rev-vdW-DF2 predicts that Al2Au2Li2Sr in R-3m, No. 166 has a density of states within about 0.2 eV of the Fermi level of 0.457 states/eV per atom. DFT-PBEsol predicts that AgAl3Mg4 in P4/mmm, No. 123 has a density of states within about 0.2 eV of the Fermi level of 0.371 states/eV per atom. DFT (r2SCAN) predicts that AsAuC2Ta4 in P-6m2, No. 187 (+1.6% biaxial strain in the (0001) plane, other dimensions held) (remark: doubtful: the average over energy may be far from the value at the Fermi level itself, and can even change the other way) has a density of states within about 0.2 eV of the Fermi level of 0.305 states/eV per atom. DFT (r2SCAN) predicts that Ni7W in P-6m2, No. 187 has a density of states within about 0.2 eV of the Fermi level of 0.911 states/eV per atom.